DFT results

| compound | symmetry | case | theory | remark | electron work function [eV] |
|---|---|---|---|---|---|
| YRh$_{2}$Bi$_{2}$ | Pmmn | (010) surface, 9.5 Å film | PBEsol | - | 3.69 |
| YZr$_{5}$Zn$_{6}$ | Immm | (001) surface, 21.2 Å film | PBEsol | - | 4.20 |
| Y$_{3}$PdCu$_{2}$ | P4/mmm | (110) surface, 9.7 Å film | SCAN+rVV10 | - | 3.33 |
| MnPd$_{4}$ | I4/m | (110) surface, 12.9 Å film | HSE06 | not the ground state | 4.80 |
| Ti$_{5}$MnPt$_{6}$ | Immm | (001) surface, 17.6 Å film | r2SCAN+rVV10 | doubtful | 4.52 |
| RuIr$_{3}$Co | - | (001) surface slab, about 10 Å thick (on the ordered crystal's own axes), with Cu for the outermost Ir | LDA | - | 4.90 |
| BaAg$_{3}$Sb$_{2}$ | C2/m | (110) surface, 13.2 Å film | r2SCAN+SOC | - | 3.44 |
| CaAuZn3 | Cmcm | (110) surface, 10.2 Å film | HSE06 | - | 3.65 |